Calculated properties

According to optB88-vdW, LiLu4GaS8 (space group F-43m) (remark: doubtful: the gap is so narrow that the bands may be inverted) has a hole mass (harmonic mean over directions) of 0.443 m_e. At the PBEsol level, tetragonal TiSnPb2O6 (space group P4/mmm, tetragonal) shows a hole mass (harmonic mean over directions) of 0.468 m_e. At the r2SCAN level, a nanosheet of PbBr2 shows a hole mass (harmonic mean over directions) of 2.202 m_e and a mean in-plane Young's modulus of the sheet of 15.52 N/m. According to LDA, GeSiN2O (space group Cc) (remark: doubtful) has a hole mass (harmonic mean over directions) of 4.762 m_e.